Simulation summary

formula	case	theory	remark	result
the reaction Ru(PhEt)* → Ru* + PhEt* on Ru(10-11)	PhEt: ethylbenzene	rev-vdW-DF2	DFT didn't follow the whole path	Ru-C distance in the transition state (breaking bond) 2.13 Å; magnitude of the transition state's imaginary frequency (rigid slab) 32 cm-1; net Bader charge on the adsorbate in the transition state -0.08 e; zero-point correction to the forward barrier -0.09 eV
reaction Ru(Me-amd)2(CO)2* → Ru(Me-amd)2(CO)* + CO* on Al-terminated RuAl(100) precovered with 14.9 Al per nm²	1.61 nm² cell, Me-amd: N,N'-dimethylacetamidinate	rev-vdW-DF2	the saddle has no imaginary mode on a rigid slab; the surface itself rearranges; the layer is metastable; an earlier saddle may be higher	Ru-C distance in the transition state (breaking bond) 3.03 Å; net Bader charge on the adsorbate in the transition state -6.13 e; zero-point correction to the forward barrier -0.10 eV